Computed values

Crystal, Space group, Case, Method, Remark, Result
KAg2SbSe4, I-42m, "(100) surface, 10.5 Å film", PBEsol, "doubtful: the cells may differ in a second way, such as a distortion that only some of them made, so their differences needn't come from the stated change", computed VBM–CBM gap 0.52 eV
V3W3Ge2(10-10) surface, "R32, #155", 9.8 Å thick layer, PET-OMat-S (machine-learned potential), -, specific surface energy 2.43 J m-2
YRhAl4Ge2, "R-3m, #166", -, r2SCAN+rVV10, -, electronic density of states near the Fermi level (within about 0.4 eV) 0.241 states/eV per atom
CaOCl, -, "neutral V_Cl in a sheet, 24 atoms/cell", LDA, doubtful, total spin moment per cell 0.000 μB; maximum site-projected spin moment 0.000 μB
FrRbSb3, "Fmmm, #69", "Si_Sb (site 1 of 2), substituted fraction x = 1/18", PBEsol, "doubtful: the moment doesn't fit the electron count, so bands are partly filled on this k-mesh", total spin moment per cell 0.705 μB; maximum site-projected spin moment 0.090 μB
Sr2Zn3O5, -, "(010) film, about 8 Å thick (on the ordered crystal's own axes)", LDA, -, electron affinity (EA) 3.27 eV
bismuth cuprate (Bi2CuO4), "I4/mmm, #139", "(100) facet, 7.8 Å thick layer", r2SCAN+SOC, -, electronic density of states near the Fermi level (within about 0.2 eV) 0.347 states/eV per atom
SnGeC4Si2, I-4, -, r2SCAN, -, single-crystal elastic constant C44 202.2 GPa; formation energy referenced to the I-4 phases of SnGe5Si2 and SnC5Si2 -269.4 meV atom⁻¹; ν_VRH 0.179; empirically estimated Vickers hardness 23.68 GPa; polycrystalline longitudinal sound velocity 8.848 km/s; transverse elastic wave velocity in the polycrystal 5.532 km/s
Sc5Pd4Zn, P4/mmm, "(110) surface, 4.6 Å film", PBEsol, -, electronic density of states near the Fermi level (within about 0.2 eV) 0.892 states/eV per atom
Li2H6PtO6, P-3, "sheet, 2 layers", HSE06+D3, -, computed VBM–CBM gap 4.79 eV
Sc2RuIr, "Fm-3m, #225", -, PET-MAD-S 1.6 (machine-learned potential), -, V/N 16.4 Å3/atom
Ti4SiC2S, "Amm2, #38", -, r2SCAN, -, lattice constant a 12.01 Å; b-axis length 3.126 Å; unit cell dimension c 5.423 Å; mass per unit volume 4.497 g/cm³; average nearest-neighbor distance 2.251 Å; avg. distance from Si to its 6 NNs 2.697 Å
PtSeTe, "P3m1, #156", "neutral Te_Pt (site 5 of 5), 45 atoms/cell", r2SCAN+D3(BJ), -, average outward relaxation of the first-neighbor shell around the defect 0.248 Å; largest host-atom relaxation distance 0.344 Å
B4PAs2Sb(11-20) surface, "R3m, #160", 5.1 Å thick layer, HSE06, -, computed VBM–CBM gap 0.00 eV
wurtzite ZnSe, P63mc, "C substituting for Se, 1 in 18", r2SCAN, -, lattice constant a 3.948 Å; unit cell dimension c 6.531 Å; average nearest-neighbor distance at the 4-coordinate dopant site 2.007 Å; lattice volume change on a per-atom basis -3.152 %
PdZnF6, R-3, "(11-20) surface, 7.5 Å film", r2SCAN, -, average nearest-neighbor distance 1.912 Å; geometric slab thickness excluding atomic radii 7.112 Å; closest atom–atom distance 1.869 Å
Ni2FeTaO6, "R3, #146", "S_O (site 1 of 2), substituted fraction x = 1/24", HSE06, -, computed widest gap in the density of states around E_F 2.631 eV; computed HOMO-LUMO energy gap ΔE_HL 2.631 eV; total spin moment per cell 20 μB; maximum site-projected spin moment 4.113 μB
Pt5Ge(110) surface, "C2/m, #12", 8.9 Å thick layer, BEEF-vdW, doubtful: it includes the strain energy of another functional's geometry, specific surface energy 1.34 J m-2
HfTiMo2N2, "Pm, #6", "neutral Mo_Hf, 24-atom supercell, referenced to the pure elements", MS-B86bl, doubtful: it includes the strain energy of another functional's geometry, defect formation enthalpy ΔH_f 1.75 eV
SrAgBiSe3(010) surface, "P21/m, #11", 6.3 Å thick layer, HISS+SOC, -, computed VBM–CBM gap 1.25 eV
Ba3Ti2InO9, "P-3m1, #164", -, MS0, -, electronic density of states near the Fermi level (within about 0.4 eV) 0.423 states/eV per atom; degree of spin polarisation around E_F -47.97 %; maximum site-projected spin moment 0.211 μB
1T-silicon ditelluride, -, -, LDA, -, electronic density of states near the Fermi level (within about 0.4 eV) 0.482 states/eV per atom
corundum-type V2O3, R-3c, "Zr substituting for V, 1 in 16", r2SCAN, -, lattice constant a 5.021 Å; unit cell dimension c 14.04 Å; average nearest-neighbor distance at the 6-coordinate dopant site 2.097 Å; lattice volume change on a per-atom basis 2.138 %
Sc3Ir2Cu(100) surface, "Cmmm, #65", 9.1 Å thick layer, HSE06, -, computed VBM–CBM gap 0.00 eV